Calculated properties

BaK4O18V6 (R3c)
functional: DFT-r2SCAN
n(K 3p) per atom summed over filled states: 6.0
band center ε_3p − E_VBM of occupied K states: -10.93 eV
n(Ba 5p) per atom summed over filled states: 6.0
band center ε_5p − E_VBM of occupied Ba states: -9.60 eV
n(V 3d) per atom summed over filled states: 3.0
band center ε_3d − E_VBM of occupied V states: -2.82 eV

O9Se3Zr (Cc)
functional: DFT-r2SCAN
n(Zr 4d) per atom summed over filled states: 1.7
band center ε_4d − E_VBM of occupied Zr states: -3.88 eV
n(Se 4p) per atom summed over filled states: 1.8
band center ε_4p − E_VBM of occupied Se states: -5.14 eV
n(O 2p) per atom summed over filled states: 4.8
band center ε_2p − E_VBM of occupied O states: -2.61 eV

HfPt3Al (C2/m)
functional: DFT-r2SCAN
n(Hf 5d) per atom summed over filled states: 2.9
Hf 5d-band center vs. EF (occupied states): -3.69 eV
n(Pt 5d) per atom summed over filled states: 9.0
Pt 5d-band center vs. EF (occupied states): -3.70 eV
n(Al 3p) per atom summed over filled states: 2.3
Al 3p-band center vs. EF (occupied states): -4.07 eV

SmScGe (I4/mmm)
functional: DFT-r2SCAN
n(Sm 5d) per atom summed over filled states: 2.1
Sm 5d-band center vs. EF (occupied states): -1.67 eV
n(Sc 3d) per atom summed over filled states: 1.8
Sc 3d-band center vs. EF (occupied states): -1.50 eV
n(Ge 4s) per atom summed over filled states: 1.4
Ge 4s-band center vs. EF (occupied states): -8.36 eV

LaNb6Sn6 (Immm)
functional: DFT-r2SCAN
n(La 5d) per atom summed over filled states: 2.4
La 5d-band center vs. EF (occupied states): -2.12 eV
n(La 4f) per atom summed over filled states: 0.1
La 4f-band center vs. EF (occupied states): -1.54 eV
n(Nb 4d) per atom summed over filled states: 4.3
Nb 4d-band center vs. EF (occupied states): -1.87 eV

C12H18Cl4N2 (P-1)
functional: r2SCAN+rVV10
n(Cl 3p) per atom summed over filled states: 5.2
band center ε_3p − E_VBM of occupied Cl states: -2.85 eV

GeTe2Ti6 (P-62m)
functional: DFT-r2SCAN
n(Ti 3d) per atom summed over filled states: 3.1
Ti 3d-band center vs. EF (occupied states): -1.58 eV
n(Ge 4s) per atom summed over filled states: 1.3
Ge 4s-band center vs. EF (occupied states): -9.55 eV
n(Ge 4p) per atom summed over filled states: 3.3
Ge 4p-band center vs. EF (occupied states): -3.33 eV

LaAu2Sn2 (P21/m)
functional: DFT-r2SCAN
n(Sn 5s) per atom summed over filled states: 1.5
Sn 5s-band center vs. EF (occupied states): -7.62 eV
n(Sn 5p) per atom summed over filled states: 2.9
Sn 5p-band center vs. EF (occupied states): -3.26 eV